Computed values

Q: What does HSE06, intrinsic part, bands filled at 300 K give for ScSe3 (scandium selenide) (Cmcm, #63)?
A: The spin-Hall conductivity (SHC) at the HSE06 level is 46 ħ/e S/cm and the HSE06 spin Hall conductivity with spin polarization parallel to the spin current is 63 ħ/e S/cm.

Task: estimate the HSE06, intrinsic part, bands filled at 300 K result for InSn2Te3 (indium tin telluride) (P-3m1, #164).
Answer: spin-Hall conductivity (SHC) at the HSE06 level 44 ħ/e S/cm and HSE06 spin Hall conductivity with spin polarization parallel to the spin current 12 ħ/e S/cm

Q: What does HSE06, intrinsic part, bands filled at 300 K give for Ge2Se (Cmcm)?
A: The spin-Hall conductivity (SHC) at the HSE06 level is 19 ħ/e S/cm and the HSE06 spin Hall conductivity with spin polarization parallel to the spin current is 20 ħ/e S/cm.

Task: estimate the HSE06, intrinsic part, bands filled at 300 K result for B2 ScZn (Pm-3m).
Answer: spin-Hall conductivity (SHC) at the HSE06 level -32 ħ/e S/cm and HSE06 spin Hall conductivity with spin polarization parallel to the spin current 0 ħ/e S/cm

Task: estimate the HSE06, intrinsic part, bands filled at 300 K result for Ir2HfSi (iridium hafnium silicide) (Pnma, #62).
Answer: spin-Hall conductivity (SHC) at the HSE06 level 126 ħ/e S/cm and HSE06 spin Hall conductivity with spin polarization parallel to the spin current 128 ħ/e S/cm

Q: What does HSE06, intrinsic part, bands filled at 300 K give for SbSeTe (C2/m, #12)?
A: The spin-Hall conductivity (SHC) at the HSE06 level is -4 ħ/e S/cm and the HSE06 spin Hall conductivity with spin polarization parallel to the spin current is 6 ħ/e S/cm.

Task: estimate the HSE06, intrinsic part, bands filled at 300 K result for HfVP (hafnium vanadium phosphide) (Pnma, #62).
Answer: spin-Hall conductivity (SHC) at the HSE06 level -931 ħ/e S/cm and HSE06 spin Hall conductivity with spin polarization parallel to the spin current 169 ħ/e S/cm

Task: estimate the HSE06, intrinsic part, bands filled at 300 K result for GaSiTe (R-3m, #166).
Answer: spin-Hall conductivity (SHC) at the HSE06 level 3 ħ/e S/cm and HSE06 spin Hall conductivity with spin polarization parallel to the spin current 1 ħ/e S/cm

Task: estimate the HSE06, intrinsic part, bands filled at 300 K result for AsHf3N (Cmcm, #63).
Answer: spin-Hall conductivity (SHC) at the HSE06 level -646 ħ/e S/cm and HSE06 spin Hall conductivity with spin polarization parallel to the spin current 129 ħ/e S/cm

Task: estimate the HSE06, intrinsic part, bands filled at 300 K result for AsInTe3 (P2_1/m, #11).
Answer: spin-Hall conductivity (SHC) at the HSE06 level -3 ħ/e S/cm and HSE06 spin Hall conductivity with spin polarization parallel to the spin current 5 ħ/e S/cm

Q: What does HSE06, intrinsic part, bands filled at 300 K give for gallium(III) antimonide-I?
A: The spin-Hall conductivity (SHC) at the HSE06 level is 0 ħ/e S/cm and the HSE06 spin Hall conductivity with spin polarization parallel to the spin current is 0 ħ/e S/cm.

Q: What does HSE06, intrinsic part, bands filled at 300 K give for CdBiAs (cadmium bismuth arsenide) (R3m, #160)?
A: The spin-Hall conductivity (SHC) at the HSE06 level is 571 ħ/e S/cm and the HSE06 spin Hall conductivity with spin polarization parallel to the spin current is 293 ħ/e S/cm.

Task: estimate the HSE06, intrinsic part, bands filled at 300 K result for AsTe3Y3 (P2_1/m, #11).
Answer: spin-Hall conductivity (SHC) at the HSE06 level 25 ħ/e S/cm and HSE06 spin Hall conductivity with spin polarization parallel to the spin current 22 ħ/e S/cm

Q: What does HSE06, intrinsic part, bands filled at 300 K give for CdI2-type hafnium(IV) telluride?
A: The spin-Hall conductivity (SHC) at the HSE06 level is 0 ħ/e S/cm and the HSE06 spin Hall conductivity with spin polarization parallel to the spin current is 41 ħ/e S/cm.

Task: estimate the HSE06, intrinsic part, bands filled at 300 K result for Hf2TiN2 (hafnium titanium nitride) (R-3m, #166).
Answer: spin-Hall conductivity (SHC) at the HSE06 level -720 ħ/e S/cm and HSE06 spin Hall conductivity with spin polarization parallel to the spin current 122 ħ/e S/cm

Task: estimate the HSE06, intrinsic part, bands filled at 300 K result for α-ditantalum carbide (P-3m1, #164).
Answer: spin-Hall conductivity (SHC) at the HSE06 level -1388 ħ/e S/cm and HSE06 spin Hall conductivity with spin polarization parallel to the spin current 100 ħ/e S/cm

Q: What does HSE06, intrinsic part, bands filled at 300 K give for the Y-Hg compound YHg (Pm-3m, #221)?
A: The spin-Hall conductivity (SHC) at the HSE06 level is 190 ħ/e S/cm and the HSE06 spin Hall conductivity with spin polarization parallel to the spin current is 0 ħ/e S/cm.

Q: What does HSE06, intrinsic part, bands filled at 300 K give for BiPdSe (P213)?
A: The spin-Hall conductivity (SHC) at the HSE06 level is 452 ħ/e S/cm and the HSE06 spin Hall conductivity with spin polarization parallel to the spin current is 17 ħ/e S/cm.

Task: estimate the HSE06, intrinsic part, bands filled at 300 K result for Ba3OsO7 (P4/mbm).
Answer: spin-Hall conductivity (SHC) at the HSE06 level 5 ħ/e S/cm and HSE06 spin Hall conductivity with spin polarization parallel to the spin current 1 ħ/e S/cm

Q: What does HSE06, intrinsic part, bands filled at 300 K give for hexagonal molybdenum monophosphide?
A: The spin-Hall conductivity (SHC) at the HSE06 level is 280 ħ/e S/cm and the HSE06 spin Hall conductivity with spin polarization parallel to the spin current is 93 ħ/e S/cm.

Q: What does HSE06, intrinsic part, bands filled at 300 K give for Hf2Zr2O (hafnium zirconium oxide) (Cmce, #64)?
A: The spin-Hall conductivity (SHC) at the HSE06 level is -129 ħ/e S/cm and the HSE06 spin Hall conductivity with spin polarization parallel to the spin current is 46 ħ/e S/cm.

Q: What does HSE06, intrinsic part, bands filled at 300 K give for the Th-Pd compound ThPd (Pnma, #62)?
A: The spin-Hall conductivity (SHC) at the HSE06 level is 499 ħ/e S/cm and the HSE06 spin Hall conductivity with spin polarization parallel to the spin current is 413 ħ/e S/cm.